Formula & Symmetry & Theory & Remark & Result & experimental value \\
\hline
CeCoIn5 & P4/mmm & revPBE & - & spin moment of Ce 0.76 μB; spin moment of Co 0.09 μB & - \\
CeB6 & Pm-3m & LAK & - & spin moment of Ce 1.11 μB & ordered moment = 0.7 μB (CaB6 type, for Ce, 1.3 K) \\
zircon-type CeVO$_4$ & - & revTPSS & - & spin moment of Ce 0.75 μB & - \\
NaCeP2Se6 & P21/c & r2SCAN0 & - & spin moment of Ce 1.00 μB & - \\
skutterudite CeRu₄P₁₂ & - & B3LYP & - & spin moment of Ce 0.94 μB & - \\
CsCeCdSe$_3$ & Cmcm, No. 63 & revPBE+D3 & - & spin moment of Ce 0.99 μB & - \\
Ru₄CeSb₁₂ & Im-3 & B3LYP & - & spin moment of Ce 1.03 μB & - \\
Ru₂CeSi₂ & I4/mmm & PBE & - & spin moment of Ce 0.45 μB & - \\
C15 Laves phase CeIr$_2$ & - & LDA & - & spin moment of Ce 0.00 μB & - \\
Tl$_2$CeP$_2$S$_7$ & P2$_1$/c, No. 14 & LDA & - & spin moment of Ce 0.88 μB & - \\
CeMoO$_4$Cl & Pc, No. 7 & PBE+D3 & - & spin moment of Ce 0.69 μB; spin moment of Mo 0.02 μB & - \\
CeTe$_3$ & Cmcm, No. 63 & vdW-DF-cx & - & spin moment of Ce 0.64 μB & - \\
Ce$_7$Ni$_3$ & P6$_3$mc, No. 186 & vdW-DF-cx & it relaxed far from the starting structure & spin moment of Ce 0.00 μB & - \\
CeWO4Cl & Pc & B3LYP & - & spin moment of Ce 0.95 μB & - \\
Cu₂CeSi₂ & I4/mmm & vdW-DF-cx & - & spin moment of Ce 0.00 μB & ordered moment = 0.1 μB (ThCr2Si2 type, for Ce, incommensurate spin-density-wave order, neutron diffraction) \\
CeSn$_3$ & Pm-3m, No. 221 & optB88-vdW & - & spin moment of Ce 0.83 μB & - \\